Computed values

reaction TiF4* + SiI3* → TiF3* + SiFI3* on Si-terminated C49-TiSi2(021) (axes a < c < b)
functional: harmonic transition-state theory on optB88-vdW//rev-vdW-DF2
remark: the same calculation in rev-vdW-DF2 missed its lab check on barriers; the surface itself rearranges; further bonds break past the saddle
log10 of the backward rate constant in s⁻¹ (300 °C, per site at unit coverages): 10.6

Langmuir-Hinshelwood step hfac* + CH3OH* → Hhfac* + CH3O* on Rh(111), Hhfac: hexafluoroacetylacetone (enol), hfac: hexafluoroacetylacetonate
functional: harmonic transition-state theory on r²SCAN+rVV10//rev-vdW-DF2
remark: the same calculation in rev-vdW-DF2 missed its lab check on barriers; no saddle was found on the path; the slab's lower magnetic state isn't used
log10 of the backward rate constant in s⁻¹ (300 °C, per site at unit coverages): 11.3

H loss from SiH2OH* to give SiHOH* and H* on the Si-terminated (10-11) facet of hexagonal-phase MoSi2
functional: harmonic transition-state theory on r²SCAN+rVV10//rev-vdW-DF2
remark: the same calculation in rev-vdW-DF2 missed its lab check on barriers; no saddle was found on the path
log10 of the backward rate constant in s⁻¹ (300 °C, per site at unit coverages): 8.1

HCO* → CO* + H* on Ru(10-15)
functional: harmonic transition-state theory on optB88-vdW//rev-vdW-DF2
remark: the same calculation in rev-vdW-DF2 missed its lab check on barriers
log10 of the backward rate constant in s⁻¹ (300 °C, per site at unit coverages): 5.9

MoOI2* → MoI2* + O* on Mo(111)
functional: harmonic transition-state theory on r²SCAN+rVV10//rev-vdW-DF2
remark: the same calculation in rev-vdW-DF2 missed its lab check on barriers
log10 of the backward rate constant in s⁻¹ (300 °C, per site at unit coverages): 6.7

elementary step Mo(NH2)I4* → Mo(NH)I4* + H* on β-Mo2N(001) (Mo/N termination)
functional: harmonic transition-state theory on rev-vdW-DF2
remark: this method missed its lab check on barriers; a pose with a barely broken bond is lower; close to its periodic image, so may depend on the cell's size
log10 of the backward rate constant in s⁻¹ (300 °C, per site at unit coverages): 3.6

C2H6(ads) → 2 CH3(ads) on PtSi(011) (Si termination, cell axes b < a < c)
functional: harmonic transition-state theory on RPBE//rev-vdW-DF2
log10 of the backward rate constant in s⁻¹ (300 °C, per site at unit coverages): -15.9
log10 of the reaction probability per collision from the gas (300 °C): -18.6

opening of the adsorbed cyclo[CCCHCHCH] ring into CHCHCHCC* on Si-terminated NbSi2(10-12)
functional: harmonic transition-state theory on optB88-vdW//rev-vdW-DF2
remark: the same calculation in rev-vdW-DF2 missed its lab check on barriers
log10 of the backward rate constant in s⁻¹ (300 °C): -1.9

the reaction NH* + O* → OH* + N* on Si-terminated MnP-type RhSi(011) (axes b < a < c)
functional: harmonic transition-state theory on r²SCAN+rVV10//rev-vdW-DF2
remark: the same calculation in rev-vdW-DF2 missed its lab check on barriers
log10 of the backward rate constant in s⁻¹ (300 °C, per site at unit coverages): 8.1

the reaction Al(N(CH3)2)I* → AlI* + N(CH3)2* on Al-terminated Al3Ta(110)
functional: harmonic transition-state theory on optB88-vdW//rev-vdW-DF2
remark: the same calculation in rev-vdW-DF2 missed its lab check on barriers; the surface itself rearranges
log10 of the backward rate constant in s⁻¹ (300 °C, per site at unit coverages): 8.8

reaction Co(tmeda)(C2H4)Cl* → Co(tmeda)Cl* + C2H4* on Al/Co-terminated CoAl(110), tmeda: tetramethylethylenediamine
functional: harmonic transition-state theory on optB88-vdW//rev-vdW-DF2
remark: the same calculation in rev-vdW-DF2 missed its lab check on barriers
log10 of the backward rate constant in s⁻¹ (300 °C, per site at unit coverages): 3.7

Langmuir-Hinshelwood step hfac* + NH3* → Hhfac* + NH2* on Ir(211), Hhfac: hexafluoroacetylacetone (enol), hfac: hexafluoroacetylacetonate
functional: harmonic transition-state theory on rev-vdW-DF2
remark: this method missed its lab check on barriers
log10 of the backward rate constant in s⁻¹ (300 °C, per site at unit coverages): 2.1

reaction CoH(PF3)4* + H* → Co(PF3)4* + H2* on Si-terminated CoSi2(111)
functional: harmonic transition-state theory on r²SCAN+rVV10//rev-vdW-DF2
remark: the same calculation in rev-vdW-DF2 missed its lab check on barriers; the surface itself rearranges; probably too high; only an estimate, as no saddle converged
log10 of the backward rate constant in s⁻¹ (300 °C, per site at unit coverages): 7.9

Al(C2H5)_ads + H_ads → Al_ads + C2H6_ads on aluminum-terminated RuAl(100)
functional: harmonic transition-state theory on optB88-vdW//rev-vdW-DF2
remark: the same calculation in rev-vdW-DF2 missed its lab check on barriers
log10 of the backward rate constant in s⁻¹ (300 °C, per site at unit coverages): -2.0

CH2CNCH2(a) → CH2NCCH(a) + H(a) on NiSi(111)-Ni/Si
functional: harmonic transition-state theory on RPBE//rev-vdW-DF2
log10 of the backward rate constant in s⁻¹ (300 °C, per site at unit coverages): 3.5

dissociation of adsorbed CH3C into adsorbed CH3 and adsorbed C on the Si-terminated (112) surface of tetragonal WSi2
functional: harmonic transition-state theory on rev-vdW-DF2
remark: this method missed its lab check on barriers; the surface itself rearranges
log10 of the backward rate constant in s⁻¹ (300 °C, per site at unit coverages): -3.9

*Al(Me-amd)I → *Al(Me-amd) + *I on RhAl(110) (Al/Rh termination), Me-amd: N,N'-dimethylacetamidinate
functional: harmonic transition-state theory on rev-vdW-DF2
remark: this method missed its lab check on barriers
log10 of the backward rate constant in s⁻¹ (300 °C, per site at unit coverages): 8.9

CN* dissociation to C* and N* on the Si/Ti termination of Ti5Si3(0001)
functional: harmonic transition-state theory on RPBE//rev-vdW-DF2
remark: the program warned about an electronic state; a lower minimum than the products' lies just after the saddle
log10 of the backward rate constant in s⁻¹ (300 °C, per site at unit coverages): -9.8

reaction NH2* + O* → NH* + OH* on Si-terminated Mo3Si(110)
functional: harmonic transition-state theory on rev-vdW-DF2
remark: this method missed its lab check on barriers
log10 of the backward rate constant in s⁻¹ (300 °C, per site at unit coverages): 9.5

CH3CH2CH3(a) → CH3CH2CH2(a) + H(a) on IrAl(110)-Al/Ir
functional: harmonic transition-state theory on RPBE//rev-vdW-DF2
log10 of the backward rate constant in s⁻¹ (300 °C, per site at unit coverages): 7.9
log10 of the reaction probability per collision from the gas (300 °C): -11.4